Computed values

At the DFT-PBEsol level, CoPt2Ni3(10-10) surface in No. 164 (film thickness 6.8 Å) shows a vacuum work function of 5.21 eV. At the optB88-vdW level, Mg3Sc4Hf(110) surface in No. 123 (film thickness 4.5 Å) shows a vacuum work function of 3.39 eV.